BeMgO2 (space group I-42d) / BEEF-vdW / bulk modulus: 151 GPa
ordered In0.4Al0.6P (space group R3m) / SevenNet-l3i5+D3(BJ) (machine-learned potential) / bulk modulus: 71 GPa